DFT results

orthorhombic NaSn2S3 [Immm, orthorhombic] was studied in r2SCAN+rVV10, where its crystallographic density Dx equals 4.45 g/cm^3, its signed distance to the hull of all other phases (positive above) equals 55 meV/atom, its E_coh equals 3.61 eV atom⁻¹ and its electronic density of states at the Fermi level N(EF) equals 0.29 per eV per atom. Within r²SCAN, monoclinic Ca2LaRuO6 [Pc, monoclinic] is found to have an average volume per atom of 13.2 A^3/atom. tetragonal TaPd6Ag [P4/mmm, tetragonal] was studied in r²SCAN, where its crystallographic density Dx equals 12.53 g/cm^3, its signed distance to the hull of all other phases (positive above) equals -6 meV/atom, its E_coh equals 4.75 eV atom⁻¹ and its electronic density of states at the Fermi level N(EF) equals 0.59 per eV per atom. the orthorhombic CeIrZn2(010) surface [Cmcm, orthorhombic] was studied in r²SCAN (remark: on (010), next to Ce and Zn), where its energy of dissociatively adsorbed N2 with adjacent fragments, using the r²SCAN functional equals -2.36 eV. Within G0W0 from r2SCAN, before the exciton, orthorhombic LaInO3 is found to have a calculated fundamental gap from G0W0 without electron–hole interaction of 4.70 eV. Within r2SCAN0, cubic BaZrO3 [Pm-3m, cubic] is found to have a magnetic moment of 0.00 Bohr magnetons per atom. A carbon interstitial (C_i) in cubic Y3InN [Pm-3m, cubic] was studied in r²SCAN, where its binding energy of an extra carbon atom to the host lattice equals -0.72 eV, its effective volume of one added carbon atom equals 7.9 Å³ and its change in total cell magnetisation on addition of one carbon atom equals 0.00 Bohr magnetons. Within HSE06, monoclinic Al2S3 [Cc, monoclinic] is found to have a calculated band gap Eg of 3.54 eV. Measurements on Al2S3 (wurtzite) find a band gap of 4.1 eV (298 K). the monoclinic Gd4Al4O11(010) surface [Pm, monoclinic] was studied in r²SCAN, where its surface energy σ equals 1.62 J/m². Within r²SCAN, orthorhombic NbPdSi [Pnma, orthorhombic] is found to have a shear modulus μ of 90 GPa and a Young's modulus of elasticity of 235 GPa. Bi2InNbO7 [Pmma] (no spin) was studied in HSE06, where its calculated direct band gap equals 3.18 eV and its crystallographic density Dx equals 8.15 g/cm^3. Measurements on Bi2InNbO7 (Fd-3m) find a band gap of 2.7 eV. tetragonal BaCu2O2 [I4_1/amd, tetragonal] was studied in rev-vdW-DF2, where its crystallographic density Dx equals 5.96 g/cm^3 and its signed distance to the hull of all other phases (positive above) equals -32 meV/atom.